First-principles data

Compound; Symmetry; System; Method; Ionization potential [eV]
Hf1 O2(100) slab; P42/nmc; 9.0 Å thick film; HSE06@PBE; 6.23